First-principles data

Hg2ZnS3 (Cmc21), interstitial Hg, in the growth that favours it most | r2SCAN with HSE06 band edges (remark: further charges may be stable) | E_form at the VBM (q = +2) -0.55 eV | E_form at the VBM (q = +1) 0.69 eV | E_form at the VBM (q = 0) 1.94 eV
NiP2S6 (C2) | r2SCAN+rVV10 | rms atomic displacement of nickel per Cartesian direction at 298 K 0.090 angstrom | rms atomic displacement of phosphorus per Cartesian direction at 298 K 0.095 angstrom | rms atomic displacement of sulfur per Cartesian direction at 298 K 0.110 angstrom
TaSe4Cl6 (P-1) | r2SCAN+rVV10 | energy above the ground-state hull 36 meV atom⁻¹ | cohesive energy 3.40 eV per atom | density 3.87 g/cm³ | formation energy per atom including spin-orbit coupling -0.939 eV per atom
NaTeF6 (P312) | DFT-r2SCAN | effective mass of electrons in the (001) plane 7.0 m₀ | conduction-band effective mass along c 8.3 m₀